DFT results

1. HgPSe2 (space group R-3m): WC average volume per atom 21.6 Å³/atom